Computed values

bare W(110), reaction Mo(C6H6)2 → C12H11Mo* + H* (by C-H scission) at a full inhibitor layer of bis(dimethylamino)dimethylsilane (bound by SiMe2(NMe2)2 → SiC4H12N* + C2H6N*; 1.3 per nm²), 1.48 nm² cell, gas at 10 Pa | transition-state theory on optB88-vdW//r²SCAN+rVV10 (remark: not checked against measurements; a structure isn't fully relaxed; the inhibitors move aside, over an unknown barrier; with estimated vibrations) | log10 of the reactive sticking coefficient at 250 °C: -7.1
pristine (100) surface of TiN, reaction MoCl5 → MoCl4* + Cl* at a full inhibitor layer of butyltrihydroxysilane (bound by Si(nBu)(OH)3 → SiC4H11O3* + ½ H2; 5.6 per nm²), 1.78 nm² supercell, gas pressure 10 Pa | transition-state theory on optB88-vdW//r²SCAN+rVV10 (remark: not checked against measurements; a surface atom is drawn up, over an unknown barrier; from a constrained structure, not a true saddle; with estimated vibrations) | log10 of the reactive sticking coefficient at 400 °C: -41.0